Calculated properties

Crystal	Symmetry	Theory	Result	measured
Ru2ZnB	Amm2	r2SCAN	density 9.84 g/cm3; energy above the convex hull of competing phases 80 meV atom⁻¹; cohesive energy Ec 5.22 eV per atom; N(EF) 0.43 per eV per atom	-
Li3ICl6	P-1	r2SCAN+D4	density 2.41 g/cm3; energy above the convex hull of competing phases 37 meV atom⁻¹	-
BiAlCl6	R-3	r2SCAN+rVV10	density 3.89 g/cm3; cohesive energy Ec 3.25 eV per atom	-
perovskite lanthanum scandate	-	r2SCAN	density 5.78 g/cm3; energy above the convex hull of competing phases -63 meV atom⁻¹; cohesive energy Ec 7.13 eV per atom	density = 5.786 g/cm³ (perovskite, from unit-cell volume)
hexagonal bismuth iodide	P6322, no. 182	r2SCAN+rVV10	density 5.88 g/cm3; cohesive energy Ec 2.18 eV per atom	BiI3 (R-3): density = 5.78 g/cm³, cohesive energy = 1.62 eV per atom (heats of formation)
trigonal Pd3H2	P-3m1, no. 164	r2SCAN+rVV10	density 10.86 g/cm3; energy above the convex hull of competing phases 17 meV atom⁻¹; cohesive energy Ec 3.67 eV per atom; N(EF) 0.25 per eV per atom	-
tetragonal LuCoC	P42/mmc, no. 131	r2SCAN	density 9.54 g/cm3; N(EF) 0.39 per eV per atom	-
tetragonal LuYO2Cl2	P4mm, no. 99	r2SCAN	density 6.14 g/cm3; energy above the convex hull of competing phases 45 meV atom⁻¹; cohesive energy Ec 6.16 eV per atom	-
trigonal LiSmSe2	P3m1, no. 156	r2SCAN	density 4.92 g/cm3; energy above the convex hull of competing phases 18 meV atom⁻¹	-
tetragonal CaSb3O4Br3	I4mm, no. 107	r2SCAN+rVV10	density 5.60 g/cm3; energy above the convex hull of competing phases 28 meV atom⁻¹; cohesive energy Ec 3.99 eV per atom	-
monoclinic Na3LuF6	Cm, no. 8	r2SCAN+rVV10	density 4.73 g/cm3; cohesive energy Ec 4.84 eV per atom	-
Tl2Te2Br	I4/mmm	r2SCAN+rVV10	density 7.30 g/cm3; energy above the convex hull of competing phases 24 meV atom⁻¹; cohesive energy Ec 2.71 eV per atom; N(EF) 0.19 per eV per atom	-
rhombohedral Ca2Pt3Ga	R-3m, no. 166	r2SCAN	density 11.01 g/cm3; energy above the convex hull of competing phases -21 meV atom⁻¹; cohesive energy Ec 5.05 eV per atom; N(EF) 0.377 per eV per atom	-
cubic Rh3InC	Pm-3m, no. 221	r2SCAN	density 10.59 g/cm3; N(EF) 0.174 per eV per atom	-
tetragonal silver(I) bromide	P4/nmm, no. 129	vdW-DF-cx	density 6.14 g/cm3; energy above the convex hull of competing phases 40 meV atom⁻¹	AgBr (cubic, Fm-3m): density = 6473 kg/m³ (293 K)
tetragonal La2CuSb2	P-4m2, no. 115	r2SCAN+rVV10	density 6.81 g/cm3; cohesive energy Ec 4.75 eV per atom; N(EF) 0.352 per eV per atom	-
orthorhombic LaBi3O4S2	Amm2, no. 38	PBEsol	density 8.39 g/cm3	-
triclinic ordered In0.5Ga0.5S	P-1, no. 2	r2SCAN+rVV10	density 4.56 g/cm3; energy above the convex hull of competing phases 82 meV atom⁻¹; cohesive energy Ec 3.62 eV per atom	-
tetragonal RbBaP	P4/nmm, no. 129	r2SCAN+rVV10	density 3.47 g/cm3; cohesive energy Ec 3.02 eV per atom	-
hexagonal Ra3Ba	P63/mmc, no. 194	r2SCAN	density 4.74 g/cm3	-
InTaS2	P-6m2	rev-vdW-DF2	density 7.13 g/cm3; energy above the convex hull of competing phases -21 meV atom⁻¹; N(EF) 0.36 per eV per atom	-
LuRu3C	Pm-3m	r2SCAN	density 11.76 g/cm3; energy above the convex hull of competing phases -35 meV atom⁻¹; cohesive energy Ec 6.45 eV per atom; N(EF) 0.46 per eV per atom	-
orthorhombic chromous chloride	Pnnm, no. 58	r2SCAN+rVV10	density 3.07 g/cm3; energy above the convex hull of competing phases -32 meV atom⁻¹; cohesive energy Ec 3.57 eV per atom	density = 2.88 g/cm³ (298 K), cohesive energy = 3.58 eV per atom (heats of formation)
KZnGe	P4/nmm	r2SCAN	density 3.89 g/cm3; cohesive energy Ec 2.17 eV per atom; N(EF) 0.457 per eV per atom	-
Li4BaCd	R-3m	r2SCAN+rVV10	density 2.72 g/cm3; cohesive energy Ec 1.75 eV per atom	-
monoclinic CaMn5As4	C2/m, no. 12	r2SCAN	density 5.05 g/cm3; cohesive energy Ec 3.61 eV per atom	-
tetragonal AlReO2F4	P4/mmm, no. 123	r2SCAN+rVV10	density 5.16 g/cm3; energy above the convex hull of competing phases 71 meV atom⁻¹; cohesive energy Ec 5.47 eV per atom; N(EF) 0.13 per eV per atom	-
trigonal VRe2	P-3m1, no. 164	r2SCAN	density 16.52 g/cm3; energy above the convex hull of competing phases 76 meV atom⁻¹; cohesive energy Ec 6.80 eV per atom; N(EF) 0.75 per eV per atom	-
hexagonal RbScO2	P63/mmc, no. 194	r2SCAN+rVV10	density 4.67 g/cm3; energy above the convex hull of competing phases -48 meV atom⁻¹; cohesive energy Ec 5.69 eV per atom	-
tetragonal CrIr	P4/mmm, no. 123	r2SCAN	density 14.90 g/cm3; energy above the convex hull of competing phases 10 meV atom⁻¹; cohesive energy Ec 5.55 eV per atom; N(EF) 1.31 per eV per atom	-
cubic perovskite BaNbO3	Pm-3m	r2SCAN+rVV10	density 6.76 g/cm3; energy above the convex hull of competing phases -35 meV atom⁻¹; cohesive energy Ec 6.70 eV per atom; N(EF) 0.25 per eV per atom	-
monoclinic diiodine pentoxide	P21/c, no. 14	r2SCAN+D4	density 5.20 g/cm3; energy above the convex hull of competing phases -61 meV atom⁻¹	density = 4.98 g/cm³ (298 K)